Relaxed structures from a DFT study of interstitial H in amorphous In-Sn oxide (In:Sn = 9:1)

They can include metastable forms and reference structures, such as a clean host or a free molecule. Learned potentials proposed many of the starting structures, and made any amorphous part.

A periodic cell (HIn54O93Sn6, charge +1), relaxed in r2SCAN:
154
Lattice="12.6085 0 0 0 12.6085 0 0 0 12.6085" pbc="T T T"
In 6.214 1.67 0.041
O 12.122 8.614 0.117
O 10.15 6.687 0.411
O 5.921 11.079 0.468
In 5.957 4.746 0.744
In 12.296 6.296 0.704
O 0.124 11.86 0.686
In 4.227 9.741 0.771
In 1.073 9.842 0.834
O 2.73 11.136 0.805
In 8.236 11.216 0.81
In 11.887 2.853 0.996
In 2.442 0.574 1.086
O 9.847 3.899 1.244
O 7.48 0.41 1.522
O 4.642 1.054 1.492
O 2.187 6.36 1.508
In 10.601 8.799 1.603
O 1.186 2.236 1.714
O 6.742 3.011 1.711
In 8.731 2.186 1.814
In 2.254 4.184 1.813
O 0.029 4.657 2.044
In 9.245 5.758 2.046
In 6.917 8.066 2.019
O 4.763 8.156 2.036
O 10.745 1.342 2.228
O 4.373 4.345 2.164
O 7.075 5.872 2.292
O 9.798 11.047 2.27
Sn 5.791 12.199 2.357
In 11.713 12.021 2.517
O 8.966 7.931 2.628
O 12.195 9.968 2.556
O 11.835 7.244 2.664
O 2.161 9.177 2.828
O 7.143 10.511 2.778
Sn 3.05 7.398 2.945
O 4.566 10.844 3.133
O 2.127 0.241 3.174
In 5.224 2.728 3.178
In 1.082 1.967 3.936
O 8.843 2.677 3.863
O 2.343 3.658 3.939
O 5.944 0.887 3.951
In 12.158 5.479 3.981
O 9.945 5.654 4.072
In 5.967 5.923 4.147
In 0.319 8.705 4.058
In 8.723 10.955 4.118
In 2.732 11.07 4.086
O 1.495 6.776 4.198
O 6.712 8.014 4.16
O 12.203 0.321 4.375
In 10.504 1.609 4.507
O 11.911 3.212 4.547
O 4.07 6.693 4.576
In 5.786 9.798 4.588
O 5.611 4 4.809
In 8.889 7.488 4.793
O 9.544 9.411 5.138
In 8.806 4.246 5.21
O 1.105 10.389 5.191
O 9.253 0.005 5.271
In 2.509 5.206 5.364
O 7.586 5.938 5.537
O 3.971 9.748 5.619
O 6.958 11.193 5.584
O 11.842 7.896 5.668
In 7.011 0.824 5.76
O 3.047 12.501 5.905
O 0.392 5.196 6.034
In 0.735 12.246 6.131
O 1.12 1.825 6.242
O 7.695 2.776 6.296
In 12.161 3.346 6.723
In 4.225 8.027 6.787
O 10.524 1.735 6.893
O 5.278 1.766 6.872
In 3.119 1.87 6.934
In 5.799 3.891 6.917
O 3.425 4.032 6.882
O 10.178 4.41 6.931
In 10.616 9.203 6.913
O 9.258 7.436 7.149
O 6.32 8.725 7.074
O 11.586 11.438 7.1
O 2.502 6.701 7.17
In 0.444 7.107 7.165
O 5.129 6.194 7.331
In 3.583 11.089 7.378
Sn 9.83 12.452 7.358
In 7.185 6.87 7.645
O 7.823 0.172 7.685
In 7.111 10.592 7.722
In 8.878 3.006 7.995
O 7.503 4.763 8.085
O 9.281 10.449 8.077
O 1.714 11.824 8.107
In 10.17 6 8.339
O 12.168 8.841 8.268
O 3.458 9.242 8.333
O 5.358 11.645 8.412
Sn 3.547 5.492 8.52
O 12.534 3.257 8.799
In 5.651 1.113 8.861
O 12.166 6.278 8.875
In 0.063 10.819 8.935
O 3.525 1.572 9.059
O 4.922 4.146 9.139
O 10.153 0.205 9.319
O 7.23 2.398 9.335
O 2.272 4.518 9.669
In 11.604 1.756 9.783
O 9.754 2.749 9.849
O 7.117 6.757 9.801
O 7.347 10.216 9.912
O 3.603 7.054 10.03
In 2.31 0.169 10.102
In 6.748 4.377 10.119
O 0.227 0.06 10.156
O 9.737 5.385 10.205
O 9.892 8.192 10.168
In 0.281 4.806 10.253
Sn 3.039 9.152 10.316
O 1.113 9.553 10.306
Sn 9.294 10.142 10.303
In 8.509 1.015 10.485
In 12.073 8.219 10.538
O 11.252 10.444 10.534
O 3.507 11.165 10.468
In 5.624 11.127 10.771
O 6.324 0.454 10.863
In 3.423 3.168 10.898
In 5.716 7.411 11.091
O 4.905 9.24 11.269
O 0.648 6.584 11.409
In 8.773 6.822 11.357
O 9.172 11.882 11.595
O 5.381 3.314 11.689
In 9.656 3.843 11.684
O 2.704 1.362 11.752
In 11.419 12.171 11.759
O 11.263 1.631 11.908
O 7.686 4.967 11.929
O 11.788 4.287 11.955
In 2.75 6.388 12.034
O 8.328 2.147 12.229
O 2.35 4.314 12.314
O 4.816 6.122 12.345
O 2.642 8.59 12.347
H 8.288 8.836 12.543
O 9.099 9.498 12.544
O 7.261 7.887 12.56

A periodic cell (HIn54O93Sn6, charge +1), relaxed in HSE06:
154
Lattice="12.6085 0 0 0 12.6085 0 0 0 12.6085" pbc="T T T"
In 6.238 1.667 0.03
O 9.111 9.502 0.012
O 12.123 8.616 0.138
O 10.124 6.666 0.409
O 5.921 11.062 0.485
In 5.936 4.721 0.726
In 12.252 6.277 0.679
O 0.061 11.809 0.698
In 4.206 9.77 0.766
O 2.705 11.158 0.845
In 8.267 11.224 0.837
In 1.056 9.848 0.876
In 11.892 2.846 0.961
In 2.507 0.61 1.101
O 9.841 3.9 1.212
O 7.493 0.411 1.5
O 4.694 1.026 1.473
O 2.227 6.35 1.52
In 10.603 8.765 1.625
O 1.186 2.239 1.69
O 6.78 3.011 1.687
In 8.756 2.183 1.801
In 2.249 4.185 1.793
O 0.013 4.656 2.005
In 9.228 5.737 2.041
In 6.892 8.031 2.004
O 4.75 8.2 2.031
O 4.359 4.202 2.101
O 10.752 1.351 2.209
O 7.05 5.856 2.289
O 9.78 11.072 2.328
Sn 5.823 12.188 2.356
In 11.679 12.014 2.519
O 8.944 7.911 2.623
O 12.159 9.952 2.587
O 11.835 7.221 2.651
O 2.155 9.194 2.818
O 7.144 10.547 2.808
Sn 3.042 7.423 2.94
O 2.216 0.333 3.191
In 5.302 2.709 3.165
O 4.575 10.881 3.171
O 8.878 2.685 3.849
O 5.993 0.882 3.943
In 1.08 1.995 3.921
O 2.24 3.745 3.918
In 12.173 5.468 3.947
O 9.941 5.649 4.057
O 6.691 8.019 4.146
In 0.339 8.728 4.075
In 2.751 11.143 4.088
In 5.974 5.926 4.161
O 1.492 6.83 4.204
In 8.72 10.939 4.157
O 12.226 0.333 4.345
In 10.512 1.598 4.504
O 4.06 6.636 4.502
O 11.905 3.202 4.553
In 5.782 9.806 4.583
O 5.629 3.998 4.791
In 8.87 7.475 4.769
In 8.813 4.238 5.202
O 9.495 9.377 5.182
O 1.136 10.444 5.156
O 9.278 12.595 5.277
In 2.498 5.239 5.357
O 7.599 5.937 5.524
O 6.953 11.18 5.605
O 11.874 7.961 5.695
O 4.003 9.731 5.657
In 7.007 0.808 5.776
O 3.063 12.512 5.926
O 0.374 5.213 6.006
In 0.737 12.263 6.133
O 1.133 1.829 6.234
O 7.698 2.762 6.275
In 12.164 3.35 6.71
O 10.527 1.723 6.887
O 5.279 1.77 6.884
In 3.12 1.878 6.941
In 5.794 3.878 6.899
O 3.428 4.043 6.86
O 10.159 4.379 6.923
In 4.252 8.057 6.867
In 10.584 9.159 6.947
O 6.345 8.713 7.137
O 11.6 11.453 7.107
O 2.502 6.712 7.179
In 0.442 7.106 7.165
O 9.263 7.392 7.188
O 5.118 6.21 7.336
In 3.59 11.1 7.381
Sn 9.845 12.448 7.354
O 7.844 0.161 7.668
In 7.191 6.854 7.667
In 7.116 10.594 7.736
In 8.859 2.978 7.979
O 7.47 4.741 8.066
O 9.291 10.45 8.089
O 1.719 11.809 8.102
In 10.188 5.944 8.33
O 12.14 8.826 8.299
O 3.468 9.272 8.366
O 5.362 11.651 8.412
Sn 3.542 5.488 8.514
O 12.509 3.258 8.785
O 12.169 6.234 8.836
In 5.635 1.109 8.874
In 0.072 10.809 8.92
O 3.518 1.553 9.051
O 4.909 4.155 9.137
O 10.142 0.214 9.314
O 7.221 2.381 9.328
O 2.27 4.498 9.645
In 11.593 1.759 9.768
O 9.741 2.751 9.829
O 7.083 6.743 9.811
O 7.364 10.247 9.92
O 3.581 7.054 10.039
O 0.236 0.069 10.134
In 2.313 0.164 10.11
In 6.736 4.364 10.1
In 0.292 4.809 10.238
O 9.699 5.395 10.193
O 9.885 8.226 10.241
Sn 3.04 9.164 10.333
O 1.119 9.549 10.287
Sn 9.304 10.164 10.298
In 8.512 1.009 10.482
O 11.258 10.463 10.516
O 3.515 11.173 10.506
In 12.066 8.259 10.574
In 5.635 11.12 10.789
O 6.331 0.443 10.864
In 3.412 3.181 10.913
In 5.706 7.403 11.115
O 4.905 9.236 11.268
O 0.619 6.59 11.407
In 8.75 6.82 11.351
O 9.184 11.867 11.598
O 2.708 1.369 11.749
O 5.372 3.292 11.678
In 9.643 3.849 11.66
In 11.438 12.174 11.737
O 11.279 1.62 11.884
O 11.777 4.273 11.914
O 7.66 4.952 11.904
In 2.736 6.412 12.045
O 8.343 2.139 12.212
O 2.337 4.343 12.294
O 4.802 6.122 12.362
O 2.634 8.613 12.35
O 7.264 7.881 12.558
H 8.326 8.844 12.588

A periodic cell (HIn54O93Sn6, charge +1), relaxed in r2SCAN:
154
Lattice="12.6085 0 0 0 12.6085 0 0 0 12.6085" pbc="T T T"
In 6.186 1.609 0.05
O 7.129 7.667 0.032
O 12.173 8.623 0.111
O 5.936 11.024 0.445
O 10.198 6.742 0.493
In 12.339 6.349 0.726
In 4.257 9.68 0.723
In 8.249 11.088 0.747
O 0.188 11.917 0.704
In 5.884 4.764 0.793
O 2.775 11.1 0.846
In 1.104 9.845 0.851
In 11.877 2.879 1.012
In 2.408 0.54 1.098
O 9.799 3.932 1.243
O 7.502 0.354 1.462
O 4.643 1 1.501
O 2.184 6.36 1.493
In 10.608 8.835 1.589
O 1.157 2.233 1.728
O 6.704 3.007 1.673
In 8.697 2.184 1.798
In 2.211 4.181 1.815
O 4.753 8.094 2.009
In 6.94 8.104 2.026
O 0 4.681 2.055
In 9.238 5.792 2.081
O 10.717 1.359 2.208
O 4.325 4.313 2.163
O 9.808 11.021 2.243
O 7.065 5.839 2.31
Sn 5.825 12.149 2.342
O 12.218 9.996 2.542
In 11.708 12.035 2.509
O 11.864 7.288 2.687
O 8.982 7.945 2.66
O 7.172 10.454 2.729
O 2.159 9.167 2.84
Sn 3.048 7.392 2.949
O 2.131 0.247 3.184
In 5.208 2.702 3.171
O 4.611 10.818 3.166
O 5.993 0.882 3.913
In 1.067 1.977 3.947
O 8.816 2.716 3.854
O 2.312 3.666 3.934
In 12.149 5.52 3.995
O 9.942 5.682 4.1
In 0.314 8.724 4.067
In 8.73 10.944 4.095
In 2.747 11.062 4.061
In 5.976 5.925 4.168
O 1.498 6.763 4.194
O 6.717 7.997 4.155
O 12.192 0.351 4.355
In 10.486 1.637 4.472
O 11.875 3.243 4.559
O 4.072 6.702 4.596
In 5.794 9.764 4.648
O 5.559 3.999 4.795
In 8.878 7.499 4.838
O 9.268 0.019 5.227
In 8.835 4.273 5.242
O 9.538 9.425 5.167
O 1.102 10.412 5.172
In 2.487 5.206 5.359
O 6.983 11.198 5.537
O 7.566 5.93 5.591
O 3.934 9.731 5.599
In 7.019 0.848 5.731
O 11.826 7.884 5.658
O 3.042 12.51 5.891
O 0.372 5.2 6.039
In 0.747 12.267 6.109
O 1.1 1.843 6.242
O 7.662 2.836 6.304
In 12.113 3.38 6.734
In 4.185 8.004 6.762
O 5.265 1.761 6.854
O 10.473 1.792 6.873
In 3.102 1.868 6.942
In 5.772 3.901 6.901
O 3.389 4.033 6.866
In 10.616 9.177 6.941
O 10.139 4.5 7.034
O 6.299 8.752 6.985
O 11.614 11.513 7.107
O 2.458 6.688 7.173
In 0.378 7.065 7.186
O 9.243 7.444 7.178
In 3.578 11.07 7.341
Sn 9.831 12.478 7.321
O 5.116 6.197 7.363
O 7.815 0.162 7.613
In 7.157 6.916 7.697
In 7.146 10.59 7.691
In 8.867 3.035 7.993
O 9.326 10.497 8.043
O 1.747 11.837 8.104
O 7.461 4.792 8.239
O 12.244 8.866 8.226
O 3.461 9.231 8.31
O 5.359 11.59 8.368
Sn 3.51 5.482 8.507
In 10.012 6.071 8.564
In 5.635 1.024 8.818
O 12.538 3.28 8.796
O 12.069 6.28 8.924
In 0.089 10.852 8.907
O 3.523 1.539 9.064
O 4.844 4.061 9.053
O 10.109 0.291 9.289
O 7.246 2.281 9.268
O 2.262 4.504 9.679
In 11.583 1.794 9.769
O 7.309 7.178 9.787
O 9.759 2.889 9.851
O 7.431 10.356 9.878
O 3.584 7.032 9.992
O 10.046 8.3 10.006
O 0.237 0.125 10.133
In 2.326 0.126 10.104
In 6.578 4.086 10.108
In 0.287 4.818 10.26
Sn 3.081 9.134 10.292
O 1.163 9.6 10.292
Sn 9.371 10.247 10.3
In 8.514 1.032 10.518
O 9.536 5.645 10.515
In 12.157 8.258 10.515
O 11.326 10.539 10.52
O 3.552 11.145 10.491
In 5.664 11.083 10.774
O 6.316 0.436 10.857
In 3.342 3.122 10.92
In 5.758 7.314 11.046
H 8.111 5.447 11.187
O 4.951 9.174 11.225
O 0.668 6.599 11.396
In 8.903 7.454 11.555
O 9.232 11.947 11.623
O 5.309 3.221 11.683
In 9.713 3.882 11.708
O 2.663 1.318 11.769
O 7.533 4.879 11.775
In 11.479 12.229 11.777
O 11.248 1.688 11.899
O 11.803 4.328 11.97
In 2.741 6.371 12.009
O 8.296 2.211 12.209
O 4.782 5.947 12.167
O 2.284 4.295 12.317
O 2.667 8.567 12.319
O 9.232 9.476 12.397

A periodic cell (HIn54O93Sn6, charge +1), relaxed in HSE06:
154
Lattice="12.6085 0 0 0 12.6085 0 0 0 12.6085" pbc="T T T"
In 6.225 1.641 0.004
O 12.144 8.626 0.119
O 10.193 6.655 0.47
O 5.97 10.993 0.453
In 12.323 6.374 0.726
In 4.219 9.759 0.746
In 8.264 11.078 0.75
O 0.104 11.848 0.7
In 5.738 4.624 0.793
In 11.857 2.864 0.946
In 1.07 9.862 0.88
O 2.724 11.148 0.856
In 2.491 0.599 1.113
O 9.817 3.906 1.201
O 7.54 0.348 1.418
O 4.709 0.958 1.441
O 2.172 6.361 1.498
In 10.593 8.821 1.604
O 1.125 2.228 1.701
O 6.718 2.952 1.698
In 8.72 2.174 1.777
In 2.154 4.179 1.793
O 12.566 4.688 1.994
In 6.884 7.957 1.96
O 4.748 8.158 1.981
O 4.241 4.07 2.134
In 9.219 5.721 2.067
O 10.706 1.335 2.195
O 7.01 5.784 2.31
O 9.792 10.96 2.255
Sn 5.876 12.153 2.316
In 11.662 12.021 2.495
O 8.927 7.895 2.581
O 12.196 9.985 2.574
O 11.849 7.289 2.68
O 2.169 9.196 2.811
O 7.168 10.528 2.8
Sn 3.028 7.42 2.919
O 4.604 10.862 3.143
O 2.27 0.376 3.207
In 5.279 2.643 3.204
O 8.879 2.737 3.821
O 6.031 0.837 3.923
In 1.061 2.006 3.926
O 2.13 3.801 3.914
In 12.181 5.499 3.959
O 9.956 5.676 4.065
O 6.688 8.004 4.116
In 0.337 8.752 4.084
In 8.743 10.926 4.13
In 2.786 11.157 4.069
In 5.972 5.911 4.186
O 1.485 6.84 4.198
O 12.227 0.351 4.313
In 10.499 1.616 4.471
O 4.05 6.619 4.462
O 11.876 3.226 4.561
In 5.805 9.799 4.572
In 8.857 7.485 4.748
O 5.574 3.979 4.797
O 1.161 10.471 5.134
In 8.859 4.256 5.228
O 9.502 9.368 5.18
O 9.302 12.589 5.234
In 2.487 5.258 5.357
O 7.607 5.934 5.513
O 4.016 9.747 5.641
O 6.976 11.174 5.594
O 11.87 7.966 5.699
In 7.014 0.799 5.769
O 3.087 12.533 5.918
O 0.366 5.228 6.018
In 0.765 12.286 6.111
O 1.136 1.839 6.224
O 7.697 2.77 6.252
In 12.155 3.369 6.712
O 10.506 1.751 6.847
O 5.287 1.762 6.888
In 5.825 3.867 6.893
O 3.386 4.045 6.853
In 4.239 8.076 6.861
In 3.12 1.888 6.961
O 10.178 4.411 6.973
In 10.564 9.11 6.984
O 6.346 8.734 7.114
O 11.652 11.529 7.114
O 2.487 6.721 7.187
In 0.402 7.079 7.185
O 9.251 7.379 7.217
O 5.112 6.218 7.257
Sn 9.868 12.463 7.334
In 3.631 11.124 7.366
O 7.866 0.191 7.639
In 7.171 6.869 7.649
In 7.155 10.604 7.72
In 8.883 2.94 7.953
O 7.566 4.763 8.033
O 9.335 10.502 8.048
O 1.772 11.838 8.106
O 12.212 8.853 8.268
O 3.499 9.301 8.362
O 5.399 11.667 8.411
Sn 3.566 5.475 8.472
In 10.067 5.927 8.467
O 12.583 3.262 8.774
In 5.661 1.136 8.886
O 12.088 6.234 8.88
In 0.099 10.855 8.891
O 4.987 4.156 9.013
O 3.538 1.576 9.078
O 10.135 0.327 9.289
O 7.259 2.416 9.335
O 2.328 4.521 9.671
In 11.608 1.821 9.789
O 9.793 2.912 9.817
O 6.972 6.67 9.766
O 7.418 10.246 9.886
In 6.774 4.437 10.033
O 3.579 7.061 10.008
O 10.012 8.299 10.027
O 0.255 0.122 10.119
In 2.336 0.154 10.107
In 0.332 4.814 10.233
Sn 3.071 9.183 10.324
O 1.159 9.609 10.277
O 9.443 5.597 10.38
Sn 9.348 10.219 10.352
In 8.556 1.08 10.513
In 12.147 8.287 10.51
O 11.305 10.529 10.489
O 3.562 11.182 10.526
O 6.37 0.436 10.845
In 5.683 11.102 10.752
In 3.364 3.151 10.949
In 5.627 7.336 11.075
O 4.945 9.216 11.254
O 0.627 6.607 11.389
In 8.97 7.325 11.507
O 5.32 3.254 11.65
O 9.214 11.926 11.599
In 9.661 3.963 11.668
In 11.485 12.204 11.734
O 2.666 1.348 11.77
O 11.25 1.633 11.884
O 11.778 4.27 11.868
O 7.472 4.878 12.044
In 2.7 6.401 12.013
O 8.317 2.25 12.187
H 7.392 5.848 12.212
O 2.255 4.327 12.297
O 4.72 6.035 12.329
O 2.648 8.611 12.326
O 9.173 9.43 12.402
O 7.184 7.462 12.555

A periodic cell (HIn54O93Sn6, charge -1), relaxed in r2SCAN:
154
Lattice="12.6085 0 0 0 12.6085 0 0 0 12.6085" pbc="T T T"
In 6.176 1.636 0.046
O 12.166 8.572 0.102
O 10.161 6.633 0.415
O 5.937 11.007 0.445
In 12.308 6.354 0.708
O 2.755 11.107 0.726
O 0.14 11.828 0.664
In 5.912 4.696 0.808
In 4.244 9.7 0.761
In 1.093 9.825 0.83
In 8.269 11.088 0.799
In 2.439 0.537 1.042
In 11.852 2.817 0.96
O 9.803 3.861 1.248
O 7.504 0.34 1.425
O 4.62 0.93 1.444
O 2.127 6.382 1.502
In 10.589 8.808 1.547
O 1.21 2.233 1.702
In 2.209 4.197 1.747
In 8.668 2.155 1.824
O 6.632 2.926 1.777
O 12.55 4.639 1.904
O 4.758 8.111 2.028
In 6.965 8.065 1.989
In 9.281 5.726 2.078
O 10.751 1.333 2.229
O 4.288 4.315 2.205
O 7.096 5.845 2.297
O 9.818 11.082 2.31
Sn 5.838 12.154 2.324
O 12.191 9.945 2.527
In 11.777 12.023 2.525
O 9.008 7.898 2.636
O 11.856 7.211 2.684
O 2.172 9.185 2.781
O 7.167 10.463 2.759
Sn 3.045 7.395 2.943
O 1.925 0.104 3.082
O 4.581 10.83 3.124
In 5.077 2.649 3.305
O 6.123 0.807 3.895
In 1.144 1.981 3.925
O 8.838 2.665 3.861
O 1.813 4.04 3.865
In 12.294 5.344 3.928
In 2.721 11.027 4.045
O 10.008 5.613 4.084
O 6.732 8.014 4.129
In 0.276 8.685 4.054
In 8.735 10.949 4.122
In 6.016 5.947 4.154
H 3.57 2.121 4.276
O 1.512 6.881 4.252
O 12.193 0.326 4.398
In 10.498 1.593 4.492
O 11.874 3.192 4.57
O 4.087 6.683 4.571
In 5.803 9.785 4.58
O 5.741 4.028 4.805
In 8.992 7.464 4.795
O 9.561 9.407 5.138
In 8.831 4.242 5.22
O 1.091 10.363 5.171
O 9.261 12.607 5.291
In 2.508 5.272 5.396
O 7.648 5.972 5.544
O 3.975 9.725 5.594
O 6.992 11.155 5.585
In 7.089 0.813 5.732
O 11.8 7.916 5.692
O 3.054 12.439 5.849
O 0.383 5.206 6.075
In 0.745 12.233 6.104
O 1.168 1.832 6.178
O 7.749 2.769 6.309
In 12.155 3.337 6.725
O 5.344 1.757 6.829
In 3.208 1.853 6.761
O 3.476 4.04 6.829
In 4.224 8.021 6.771
O 10.531 1.736 6.899
In 5.838 3.892 6.899
In 10.604 9.217 6.942
O 10.18 4.429 6.984
O 6.313 8.725 7.069
O 11.609 11.449 7.109
O 2.488 6.703 7.183
In 0.402 7.088 7.168
O 9.259 7.453 7.19
O 5.13 6.2 7.32
In 3.601 11.076 7.358
Sn 9.843 12.453 7.387
O 7.825 0.189 7.692
In 7.186 6.884 7.656
In 7.15 10.578 7.723
In 8.896 3.007 8.02
O 9.29 10.481 8.044
O 7.489 4.769 8.076
O 1.725 11.808 8.072
O 12.186 8.831 8.274
O 3.441 9.231 8.308
In 10.126 6.018 8.415
O 5.382 11.622 8.375
Sn 3.564 5.488 8.508
In 5.686 1.094 8.826
O 12.551 3.22 8.79
O 12.136 6.265 8.909
In 0.072 10.823 8.927
O 3.553 1.55 8.954
O 4.928 4.156 9.161
O 10.166 0.252 9.334
O 7.233 2.415 9.348
O 2.274 4.486 9.608
In 11.605 1.777 9.844
O 7.054 6.766 9.805
O 9.758 2.785 9.884
O 7.376 10.2 9.911
In 2.331 0.188 10.032
O 3.571 7.04 10.015
O 0.245 0.055 10.146
In 6.768 4.416 10.133
O 9.906 8.148 10.148
In 0.306 4.767 10.247
O 9.527 5.436 10.242
Sn 3.043 9.159 10.294
O 1.117 9.555 10.304
O 3.525 11.174 10.411
In 8.513 1.029 10.513
In 12.082 8.2 10.508
Sn 9.281 10.065 10.479
O 11.251 10.426 10.497
O 6.318 0.439 10.841
In 5.645 11.101 10.77
In 3.439 3.176 10.865
In 5.654 7.349 11.135
O 4.892 9.219 11.223
O 0.63 6.553 11.389
In 8.706 6.956 11.471
O 9.16 11.891 11.593
O 2.699 1.367 11.703
O 5.36 3.285 11.705
In 9.582 3.912 11.704
In 11.42 12.114 11.745
O 11.731 4.182 11.848
O 11.25 1.549 11.934
O 7.609 4.993 11.99
In 2.71 6.388 12.019
O 8.282 2.183 12.234
O 2.277 4.308 12.247
O 4.738 6.014 12.335
O 2.65 8.566 12.323
O 9.266 9.484 12.533
O 7.127 7.851 12.565

A periodic cell (HIn54O93Sn6, charge -1), relaxed in r2SCAN:
154
Lattice="12.6085 0 0 0 12.6085 0 0 0 12.6085" pbc="T T T"
In 6.158 1.649 0.035
O 12.169 8.622 0.116
O 10.212 6.626 0.419
O 5.94 11.013 0.438
O 2.772 11.126 0.704
O 0.142 11.837 0.667
In 5.911 4.719 0.798
In 12.384 6.491 0.792
In 4.247 9.705 0.756
In 1.104 9.862 0.846
In 8.243 11.081 0.761
In 11.838 2.788 0.946
In 2.443 0.55 1.047
O 9.822 3.861 1.211
O 7.509 0.343 1.42
O 4.621 0.939 1.437
O 2.104 6.416 1.498
In 10.574 8.875 1.556
O 1.198 2.244 1.702
In 2.197 4.213 1.73
In 8.662 2.162 1.808
O 6.621 2.944 1.766
O 12.524 4.661 1.83
O 4.759 8.119 2.024
In 6.973 8.069 1.991
In 9.308 5.734 2.068
O 4.279 4.348 2.196
O 10.735 1.34 2.265
O 7.113 5.851 2.29
O 9.815 11.065 2.274
Sn 5.843 12.169 2.323
O 12.195 9.971 2.549
In 11.774 12.046 2.525
O 9.023 7.909 2.633
O 11.866 7.241 2.734
O 2.178 9.21 2.777
O 7.165 10.473 2.757
Sn 3.047 7.418 2.946
O 1.917 0.109 3.077
O 4.582 10.847 3.121
In 5.07 2.671 3.293
O 8.833 2.699 3.842
O 1.77 4.09 3.841
O 6.114 0.83 3.891
In 1.143 1.997 3.923
In 12.299 5.329 3.913
O 10.016 5.62 4.074
In 6.023 5.958 4.148
O 6.735 8.023 4.121
In 0.282 8.713 4.074
In 2.728 11.049 4.056
In 8.736 10.967 4.106
H 3.526 2.15 4.2
O 1.526 6.918 4.263
O 12.192 0.343 4.403
In 10.484 1.608 4.496
O 11.871 3.206 4.563
O 4.094 6.698 4.567
In 5.805 9.793 4.577
O 5.716 4.045 4.806
In 9.015 7.474 4.797
In 8.833 4.257 5.216
O 9.53 9.431 5.159
O 1.102 10.38 5.189
O 9.248 0.007 5.282
In 2.502 5.293 5.389
O 7.655 5.986 5.54
O 3.974 9.745 5.589
O 6.98 11.174 5.581
In 7.079 0.823 5.729
O 11.775 7.942 5.689
O 3.044 12.463 5.857
O 0.377 5.224 6.069
In 0.735 12.255 6.105
O 1.167 1.855 6.167
O 7.729 2.789 6.3
In 12.145 3.348 6.729
O 5.324 1.773 6.829
O 10.499 1.767 6.846
In 3.188 1.874 6.79
O 3.458 4.058 6.822
In 4.222 8.037 6.761
In 5.837 3.905 6.901
O 10.173 4.45 6.985
In 10.594 9.243 6.952
In 0.397 7.116 7.148
O 6.31 8.738 7.05
O 11.593 11.469 7.106
O 2.485 6.724 7.174
O 9.259 7.468 7.191
O 5.132 6.216 7.317
In 3.582 11.092 7.362
Sn 9.85 12.494 7.409
O 7.828 0.2 7.689
In 7.187 6.901 7.653
In 7.137 10.595 7.709
In 8.891 3.007 8.005
O 7.51 4.787 8.092
O 9.286 10.502 8.093
O 1.708 11.843 8.081
O 12.192 8.867 8.261
O 3.436 9.244 8.304
In 10.111 6.029 8.424
O 5.37 11.643 8.36
Sn 3.558 5.508 8.495
In 5.665 1.108 8.828
O 12.532 3.218 8.777
O 12.137 6.309 8.89
In 0.057 10.862 8.933
O 3.534 1.575 8.975
O 4.924 4.166 9.13
O 10.194 0.324 9.337
O 7.213 2.42 9.332
O 2.274 4.512 9.605
O 7.083 6.778 9.803
O 9.708 2.819 9.882
O 7.322 10.158 9.881
In 11.608 1.903 10.04
O 3.562 7.055 10.007
In 2.309 0.203 10.05
In 6.747 4.41 10.132
O 9.898 8.164 10.116
O 0.227 0.101 10.19
In 0.295 4.804 10.198
O 9.678 5.498 10.312
Sn 3.03 9.172 10.291
O 1.104 9.569 10.302
Sn 9.248 10.073 10.411
O 3.514 11.186 10.392
In 8.512 1.044 10.51
In 12.068 8.21 10.498
O 11.232 10.422 10.472
O 6.289 0.45 10.835
In 5.633 11.109 10.755
In 3.428 3.186 10.854
In 5.678 7.374 11.122
O 4.877 9.229 11.227
O 0.583 6.539 11.414
In 8.739 6.988 11.49
O 9.084 11.859 11.529
O 11.779 3.822 11.622
O 2.693 1.387 11.715
O 5.351 3.31 11.69
In 9.563 3.927 11.696
In 11.401 12.056 11.742
O 11.064 1.423 12.048
O 7.616 5.018 11.966
In 2.713 6.4 12.002
O 8.239 2.204 12.224
O 2.302 4.331 12.245
O 4.748 6.048 12.324
O 2.634 8.574 12.318
O 9.276 9.484 12.503
O 7.138 7.866 12.568
